Calculated properties

1. Cu2 La1 Sb1 Sn1 (space group Cmme), point defect Pd(Cu) (5-fold site), 1 in 12: SG4 density of states within about 0.4 eV of the Fermi level 0.252 states/eV per atom
2. P1 Sn3 Zr5 (space group P63/mcm), point defect Sb(Sn), 1 in 12: HSE06 density of states within about 0.4 eV of the Fermi level 0.382 states/eV per atom
3. A15 V3Pd, point defect Ir(V), 1 in 24: BEEF-vdW density of states within about 0.4 eV of the Fermi level 1.318 states/eV per atom
4. Cu2 Ga1 Pt5 (space group Pbam), point defect Ag(Cu), 1 in 8: r²SCAN density of states within about 0.4 eV of the Fermi level 0.572 states/eV per atom
5. Ag2 Pd9 Sc1 (space group P4/mmm), point defect Au(Ag), 1 in 8: HSEsol density of states within about 0.4 eV of the Fermi level 0.620 states/eV per atom
6. Au4 Cu1 Si3 Sr2 (space group P-4m2), point defect Ni(Au) (site 2 of 3), 1 in 12: OFR2 density of states within about 0.4 eV of the Fermi level 0.374 states/eV per atom
7. Ru3Sn2S2 (space group R-3m): r²SCAN density of states within about 0.4 eV of the Fermi level 0.935 states/eV per atom
8. O1 Pt1 Ti3 (space group I4/mcm), point defect Zr(Ti) (15-fold site), 16.7% Zr: HSE06 density of states within about 0.4 eV of the Fermi level 0.680 states/eV per atom
9. Ir3 V2 Zn1 (space group P4/mmm), point defect Zn(V)[0], 24-atom cell: PBEsol density of states within about 0.4 eV of the Fermi level 0.738 states/eV per atom
10. CaCo3V4O12 (space group Im-3), N substituting for O, 1 in 24: HSE06 (remark: doubtful: the cell isn't fully relaxed) density of states within about 0.4 eV of the Fermi level 0.004 states/eV per atom, net spin moment of the cell 17 μB, largest spin moment on one atom 2.661 μB
11. Ca1 Ge2 Ni1 Ru1 (space group I-4m2), point defect Mo(Ru), 1 in 5: PBEsol density of states within about 0.4 eV of the Fermi level 0.462 states/eV per atom
12. Ti3AlC (space group Pm-3m): r²SCAN+SOC density of states within about 0.4 eV of the Fermi level 0.647 states/eV per atom
13. Sr3Ti2RuO9 (space group Cmmm), Nb substituting for Ti, 1 in 4: r²SCAN+D3(BJ)-ATM density of states within about 0.4 eV of the Fermi level 0.120 states/eV per atom, net spin moment of the cell 3 μB, largest spin moment on one atom 1.012 μB
14. Zr8Ge2C3N3 (space group P-3m1), neutral Zr vacancy (next to 6 N), 48-atom cell: optB86b-vdW density of states within about 0.4 eV of the Fermi level 0.295 states/eV per atom
15. C3 Ta5 V1 (space group P3m1), point defect v(V)[0], 36-atom cell: HSE06 density of states within about 0.4 eV of the Fermi level 0.245 states/eV per atom
16. C4 Ge1 Pb1 Si14 (space group P1): LDA density of states within about 0.4 eV of the Fermi level 0.073 states/eV per atom